{"formula": "Na2PdCl6 (disodium hexachloropalladate)", "sg": "R-3", "xc": "rSCAN", "remark": "doubtful: it includes the strain energy of another functional's geometry", "formation energy from the elements [eV atom⁻¹]": -1.2}
{"formula": "HfV2P", "sg": "Cmcm", "xc": "DFT-PBEsol", "formation energy from the elements [eV atom⁻¹]": -0.9}
{"formula": "Nb2WSi2", "sg": "P4/mbm", "xc": "MACE-MPA-0 (machine-learned potential)", "formation energy from the elements [eV atom⁻¹]": -0.5}
{"formula": "Pb4Cd3S3Se4", "sg": "Cm", "xc": "DFT-PBEsol", "formation energy from the elements [eV atom⁻¹]": -0.5}
{"formula": "SnIr6Ge2B6", "sg": "Fmmm", "xc": "optPBE-vdW", "remark": "doubtful: it includes the strain energy of another functional's geometry", "formation energy from the elements [eV atom⁻¹]": -0.1}
{"formula": "intermetallic PtAu2", "sg": "P-3m1", "xc": "DFT-PBEsol", "formation energy from the elements [eV atom⁻¹]": 0.0}
{"formula": "PtSnS3Se", "sg": "Cm", "case": "2D sheet, thickness 1 layer", "xc": "rVV10", "formation energy from the elements [eV atom⁻¹]": -0.4}
{"formula": "Al3InAs3Sb", "sg": "R3m", "xc": "DFT-HSE06", "formation energy from the elements [eV atom⁻¹]": -0.4}
{"formula": "intermetallic IrCoPtAl", "sg": "P4mm", "xc": "DFT (LDA)", "remark": "doubtful: it includes the strain energy of another functional's geometry", "formation energy from the elements [eV atom⁻¹]": -0.4}
{"formula": "ZnLaAsN", "sg": "R3m", "xc": "DFT-HSE06", "remark": "doubtful: it includes the strain energy of another functional's geometry", "formation energy from the elements [eV atom⁻¹]": -0.7}
{"formula": "intermetallic Ir3InAl2", "sg": "P4/mmm", "xc": "WC", "remark": "doubtful: it includes the strain energy of another functional's geometry", "formation energy from the elements [eV atom⁻¹]": -0.7}
{"formula": "intermetallic InAuCuBi", "sg": "P3m1", "xc": "PET-MAD-S 1.6 (machine-learned potential)", "formation energy from the elements [eV atom⁻¹]": -0.1}
{"formula": "Ba3BiAsS8", "sg": "P3m1", "xc": "MS1", "formation energy from the elements [eV atom⁻¹]": -1.1}
{"formula": "intermetallic Ti3V2Al", "sg": "Cmmm", "xc": "DFT-PBEsol", "formation energy from the elements [eV atom⁻¹]": -0.1}
{"formula": "Hf2Sn2S5Se3", "sg": "Pm", "xc": "BEEF-vdW", "formation energy from the elements [eV atom⁻¹]": -0.9}
{"formula": "tungsten molybdenum carbide W4Mo3C7", "sg": "P-6m2", "xc": "DFT (LDA)", "remark": "doubtful: it includes the strain energy of another functional's geometry", "formation energy from the elements [eV atom⁻¹]": -0.2}
{"formula": "Nb4BC7", "sg": "P-6m2", "xc": "RPA@r2SCAN", "formation energy from the elements [eV atom⁻¹]": 0.5}
{"formula": "tantalum titanium carbide TaTi4C5", "sg": "I4/m", "xc": "r2SCAN+SOC", "remark": "doubtful: it includes the strain energy of another functional's geometry", "formation energy from the elements [eV atom⁻¹]": -1.0}
{"formula": "IrAsTe", "sg": "P21/c", "xc": "DFT-r2SCAN", "formation energy from the elements [eV atom⁻¹]": -0.5}
{"formula": "hafnium zirconium oxide HfZr2O", "sg": "C2", "xc": "MACE-MPA-0 (machine-learned potential)", "formation energy from the elements [eV atom⁻¹]": -1.4}
{"formula": "strontium calcium hafnium oxide Sr3Ca3HfO8", "sg": "C2/m", "xc": "DFT-r2SCAN", "formation energy from the elements [eV atom⁻¹]": -3.3}
{"formula": "SnMg3SSe3", "sg": "Cm", "xc": "optB86b-vdW", "remark": "doubtful: it includes the strain energy of another functional's geometry", "formation energy from the elements [eV atom⁻¹]": -1.1}
{"formula": "scandium copper selenide Sc5CuSe8", "sg": "F-43m", "xc": "DFT (LDA)", "remark": "doubtful: it includes the strain energy of another functional's geometry", "formation energy from the elements [eV atom⁻¹]": -1.5}
{"formula": "cadmium strontium calcium oxide CdSrCa3O5", "sg": "Cm", "xc": "DFT-r2SCAN", "formation energy from the elements [eV atom⁻¹]": -2.8}
{"formula": "BaMgAgGa", "sg": "R3m", "xc": "DFT-HSE06", "remark": "doubtful: it includes the strain energy of another functional's geometry", "formation energy from the elements [eV atom⁻¹]": -0.3}
{"formula": "ordered Ir2Si0.75Ge0.25", "sg": "Pm", "xc": "DFT-r2SCAN", "formation energy from the elements [eV atom⁻¹]": -0.4}
{"formula": "ordered Rb2S0.5Se0.5", "sg": "R-3m", "xc": "DFT-r2SCAN", "formation energy from the elements [eV atom⁻¹]": -1.2}
{"formula": "ordered ZnS0.8Se0.2", "sg": "I-4", "xc": "BEEF-vdW", "remark": "doubtful: it includes the strain energy of another functional's geometry", "formation energy from the elements [eV atom⁻¹]": -0.8}
{"formula": "barium aluminum gallium oxide BaAlGaO4", "sg": "P63", "xc": "DFT-r2SCAN", "formation energy from the elements [eV atom⁻¹]": -2.9}
{"formula": "Rb2HgGeSe4", "sg": "I-42m", "xc": "DFT-HSE06", "remark": "doubtful: it includes the strain energy of another functional's geometry", "formation energy from the elements [eV atom⁻¹]": -0.8}
{"formula": "intermetallic RuNi2Cu", "sg": "R3m", "xc": "PET-OMat-S (machine-learned potential)", "formation energy from the elements [eV atom⁻¹]": 0.1}
{"formula": "palladium platinum germanide Pd5PtGe3", "sg": "Amm2", "xc": "DFT-r2SCAN", "formation energy from the elements [eV atom⁻¹]": -0.5}